Calculated properties

At the transition-state theory on rev-vdW-DF2//r2SCAN+rVV10 level, the reaction [C6H5N]H* + Hf(NMe2)4 → [C6H5N]Hf(NMe2)3* + HNMe2 (Hf(NMe2)4 = tetrakis(dimethylamido)hafnium) at a full inhibitor layer of aniline (bound by aniline → C6H6N* + ½ H2; 3.9 per nm²), less one molecule per cell, on bare (100) face of copper (A = 1.01 nm², P = 10 Pa) (remark: not checked against measurements; with estimated vibrations) shows a log10 of the net rate per site in s⁻¹, ignoring competing reactions (150 °C) of -10.9, a log10 of the net rate per site in s⁻¹, ignoring competing reactions (250 °C) of -9.9 and a log10 of the net rate per site in s⁻¹, ignoring competing reactions (350 °C) of -9.1.
According to transition-state theory on r2SCAN+rVV10, the reaction MoOCl4* + H2 → MoHOCl3* + HCl on amorphous MoO3 with 4.1 OH per nm² (a model of molybdenum's native oxide), carrying the product of O-H* + MoCl5 → O-MoCl4* + HCl (with that O pulled off the surface) (1.46 nm² cell, gas at 10 Pa) (remark: not checked against measurements; an approximate top, which may be no true saddle; one patch of a glass that a learned potential made; the precursor's own reaction is doubtful; with estimated vibrations) has a log10 of the reaction probability per collision (250 °C) of -14.6.
According to transition-state theory on optB88-vdW//r2SCAN+rVV10, the reaction [C4H3S]* + Mo(CO)6 → [C4H3S]Mo(CO)5* + CO at a full inhibitor layer of thiophene (bound by thiophene → C4H3S* + ½ H2; 3.9 per nm²) on clean TiN(100) (A = 1.78 nm², P = 10 Pa) (remark: not checked against measurements; its electronic state is in doubt; with estimated vibrations) has a Arrhenius activation energy of the reaction from the adsorbed state (250 °C) of 1.12 eV and a log10 of the rate constant of the reaction from the adsorbed state in s⁻¹ (250 °C) of -0.2.
According to transition-state theory on r2SCAN+rVV10, the reaction N-H* + MoO2Cl2 → N-MoO2Cl* + HCl on aminated m-HfO2(001) slab carrying bridge-bonded NH2 (3.8 nm⁻²) and bridge-bonded OH (3.8 nm⁻²) (A = 1.06 nm², P = 10 Pa) (remark: not checked against measurements; the slab has a lower form) has a Arrhenius activation energy of desorption of the gaseous product (250 °C) of 0.58 eV, a log10 of the prefactor of desorption of the gaseous product in s⁻¹ (250 °C) of 15.7 and a log10 of the rate constant of desorption of the gaseous product in s⁻¹ (250 °C) of 10.0.
At the transition-state theory on rev-vdW-DF2//r2SCAN+rVV10 level, the reaction RuCp2 → C10H9Ru* + H* (by C-H scission; RuCp2 = bis(cyclopentadienyl)ruthenium) on disordered RuO2 on Ru(0001) with an OH density of 3.8 nm⁻² (ruthenium native-oxide model) (A = 1.57 nm², P = 10 Pa) (remark: this method missed its lab check on sticking probabilities; a higher saddle may lie on the way; a lower path may exist; its electronic state is in doubt; one patch of a glass that a learned potential made; with estimated vibrations) shows a log10 of the rate constant of the reaction from the adsorbed state in s⁻¹ (250 °C) of -5.5.
At the r2SCAN+rVV10 level, bis(tert-butylimido)bis(dimethylamido)molybdenum adsorbed on H/Si(100)-(2×1) at one H per dimer atom (surface cell area 2.36 nm²) (remark: not checked against measurements) shows a molecular adsorption energy (negative if bound) of -0.68 eV.
At the rev-vdW-DF2//r2SCAN+rVV10 level, the reaction MoOCl4 → MoCl4* + O* on Si0.5Ge0.5(100)-(2×1), with one H on each dimer atom (1.22 nm² cell) (remark: not checked against measurements; one random arrangement of the alloy; other bonds change too) shows a reaction energy (from the separated reactants to the adsorbed products, with the surface annealed) of -0.97 eV.
At the rev-vdW-DF2//r2SCAN+rVV10 level, the reaction Mo(cht)(CO)3 → Mo(cht)(CO)2* + CO* (Mo(cht)(CO)3 = tricarbonyl(cycloheptatriene)molybdenum) at a full inhibitor layer of ethanol (bound by EtOH → C2H5O* + ½ H2; 6.7 per nm²), less one molecule per cell, on bare (110) face of tungsten (surface cell area 1.48 nm²) (remark: not checked against measurements; the reference layer relaxed to a lower form) shows a reaction energy (from the separated reactants to the adsorbed products) of -0.34 eV.
According to transition-state theory on r2SCAN+rVV10, the reaction Cl* + HfCp(NMe2)3 → NMe2* + Hf(C5H5)Cl(NMe2)2 (HfCp(NMe2)3 = (cyclopentadienyl)tris(dimethylamido)hafnium) on (101) surface of α-cristobalite SiO2 with an areal chlorine density of 4.9 nm⁻² (A = 1.63 nm², P = 10 Pa) (remark: this method missed its lab check on sticking probabilities; a lower path may exist) has a Arrhenius activation energy of the reaction from the adsorbed state (250 °C) of 0.88 eV, a log10 of the prefactor of the reaction from the adsorbed state in s⁻¹ (250 °C) of 10.4, a log10 of the rate constant of the reaction from the adsorbed state in s⁻¹ (250 °C) of 1.9, a log10 of the reverse rate constant in s⁻¹ (250 °C) of -5.7 and a log10 of the reaction probability per collision (250 °C) of -11.5.
According to transition-state theory on r2SCAN+rVV10, H2O adsorbed on a full inhibitor layer of ethanol (bound by EtOH + OH* → C2H5O* + H2O; 4.5 per nm²) on hydroxylated m-ZrO2(-111) with 4.5 × 10¹⁴ bridging OH/cm² (A = 1.33 nm², P = 10 Pa) (remark: this method missed its lab check on layers' densities and losses) has a log10 of the equilibrium fractional coverage by the intact molecule, ignoring reactions (250 °C) of -0.7.
According to transition-state theory on ωB97M-V//r2SCAN+rVV10, the reaction C2H5O* + H2 → EtOH + H* at a full inhibitor layer of ethanol (bound by EtOH + OH* → C2H5O* + H2O; 3.4 per nm²) on amorphous WO3 with 4.1 × 10¹⁴ OH/cm² (model of W native oxide) (A = 1.46 nm², P = 10 Pa) (remark: r2SCAN+rVV10 missed its lab check on layers' densities and losses; one patch of a glass that a learned potential made) has a Arrhenius activation energy of the reaction from the adsorbed state (250 °C) of 2.15 eV, a log10 of the rate constant of the reaction from the adsorbed state in s⁻¹ (250 °C) of -10.4, a log10 of the reverse rate constant in s⁻¹ (250 °C) of 3.5 and a log10 of the reaction probability per collision (250 °C) of -22.8.
At the HSE06-D3(BJ)//r2SCAN+rVV10 level, the reaction C6H11O* + H2O → C6H12O + OH* at a full inhibitor layer of 3-hexyne (bound by hexyne + H* → C6H11*; 2.8 per nm²) on wurtzite CoO(0001) with 5.7 bridging OH per nm² (a model of cobalt's native oxide) (1.40 nm² cell) (remark: r2SCAN+rVV10 missed its lab check on layers' densities and losses; a higher saddle may lie on the way; the top comes before the co-reactant splits) shows a transition-state energy (relative to the separated reactants) of 0.49 eV.
According to transition-state theory on optB88-vdW//r2SCAN+rVV10, the reaction CoCp2 → C10H9Co* + H* (by C-H scission; CoCp2 = bis(cyclopentadienyl)cobalt) at a full inhibitor layer of (dimethylamino)trimethylsilane (bound by SiMe3(NMe2) → SiC5H14N* + ½ H2; 1.9 per nm²), less one molecule per cell, on bare (0001) face of ruthenium (A = 1.57 nm², P = 10 Pa) (remark: not checked against measurements; an unconfirmed saddle; assumes that the H is carried off; with estimated vibrations) has a log10 of the net rate per site in s⁻¹, ignoring competing reactions (150 °C) of 4.3, a log10 of the net rate per site in s⁻¹, ignoring competing reactions (250 °C) of 4.2 and a log10 of the net rate per site in s⁻¹, ignoring competing reactions (350 °C) of 4.2.
According to transition-state theory on optB88-vdW//r2SCAN+rVV10, the reaction [C4H9S]* + MoCl5 → Cl* + [C4H9S]MoCl4 at a full inhibitor layer of butanethiol (bound by BuSH → C4H9S* + ½ H2; 5.4 per nm²) on bare (111) face of platinum (A = 1.67 nm², P = 10 Pa) (remark: not checked against measurements; a lower path may exist; each molecule is taken to wait as the bound ion; from a constrained structure, not a true saddle; its electronic state is in doubt; the adsorbed precursor is ionized, so this holds only at about one per cell; the separated products may be too high; the top may be a constrained point on the way into the layer; with estimated vibrations) has a log10 of the net rate per site in s⁻¹, ignoring competing reactions (250 °C) of -12.4, a log10 of the net rate per site in s⁻¹, ignoring competing reactions (400 °C) of -9.8 and a log10 of the net rate per site in s⁻¹, ignoring competing reactions (550 °C) of -8.2.
At the transition-state theory on rev-vdW-DF2//r2SCAN+rVV10 (no better than guessing on published processes) level, the initial uptake of Mo(CO)6 with no inhibitor on bare Mo(110) versus chlorinated monoclinic HfO2(-111), with 2.3 terminal Cl and 6.9 bridging Cl per nm² (P_prec = 10 Pa) (remark: this method missed its lab check on sticking probabilities; first steps on ideal surfaces, not a film's selectivity; this approach missed its lab check on selectivity; uptake on Mo(110) may be too high) shows a log10 of the uptake rate on Mo(110) over that on chlorinated HfO2 (150 °C) of 16.8, a log10 of the uptake rate on Mo(110) over that on chlorinated HfO2 (250 °C) of 14.1 and a log10 of the uptake rate on Mo(110) over that on chlorinated HfO2 (350 °C) of 12.2.
According to transition-state theory on rev-vdW-DF2//r2SCAN+rVV10, the reaction Mo(PhEt)2 → Mo(PhEt)* + PhEt* (Mo(PhEt)2 = bis(ethylbenzene)molybdenum) on bare (0001) face of cobalt (A = 1.47 nm², P = 10 Pa) (remark: this method missed its lab check on sticking probabilities; a structure isn't fully relaxed; crowded by its periodic images; from a constrained structure, not a true saddle; the adsorbed molecule has a nearly broken bond; with estimated vibrations) has a log10 of the net rate per site in s⁻¹, ignoring competing reactions (150 °C) of 4.2, a log10 of the net rate per site in s⁻¹, ignoring competing reactions (250 °C) of 4.1, a log10 of the net rate per site in s⁻¹, ignoring competing reactions (350 °C) of 4.1 and a log10 of the net rate per site in s⁻¹, ignoring competing reactions (450 °C) of 4.0.